Computed values

When monoclinic CoIrCu4In6 [C2/m] is calculated with N12 (remark: doubtful: it includes the strain energy of another functional's geometry), the ΔH_mix relative to CoCu2In3 (P-3m1) and IrCu2In3 (P-3m1) is 0.334 meV atom⁻¹.